TiCo2NiSi5 [P3m1], neutral Vac_{Ni}, 36 atoms per supercell, pure elements as reference
functional: LDA
remark: doubtful: it includes the strain energy of another functional's geometry
formation energy E_f: 2.91 eV

VPt3 [P2_1/m], (001) face, 8.9 Å thick film
functional: r2SCAN
remark: doubtful
E_surf: 1.85 J/m2

Nb2BAs [P6_3/mmc]
functional: r2SCAN
lattice constant a: 3.386 Å
cell length c: 12.01 Å

LiNi2P2 [I4/mmm], Mg_{Li}, 1/5 substitution
functional: r2SCAN+SOC
DOS within ~0.4 eV of E_F: 0.483 states/eV per atom

Ca4Zn3In [I4/mmm], (100) face, 13.0 Å thick film
functional: r2SCAN+D3(BJ)-ATM
vacuum work function: 3.17 eV

ZrTi2Se6, neutral Vac_{Ti} in a sheet, periodic cell with 27 atoms
functional: r2SCAN
separation of the outermost nuclei along the surface normal: 3.228 Å
mean outward NN displacement Δr around the defect: -0.223 Å
maximum atomic displacement in the host lattice: 1.883 Å

Ca2AuN [Cmcm], (110) face, 3.4 Å thick film
functional: r2SCAN+D4
remark: doubtful: it includes the strain energy of another functional's geometry
E_surf: 0.95 J/m2

Ta2W [I4/mmm], (001) surface, 9.8 Å film
functional: PET-OMat-S (machine-learned potential)
E_surf: 2.70 J/m2